Computed values

## GaPt₅Mn (No. 123)
r2SCAN with spin–orbit coupling results
magnetic anisotropy constant: -4.09 MJ/m³
magnetic anisotropy energy: -2.8 meV per magnetic atom
spin magnetisation: 0.45 T

## Nb₂AcRbO₇ (No. 123)
DFT-r2SCAN results
hole mass (in the ab plane): 1.5 m_e